Simulation summary

TaWO4 [Pmn21], (100) surface, 5.5 Å film by HSE12s+SOC → theoretical band gap 0.94 eV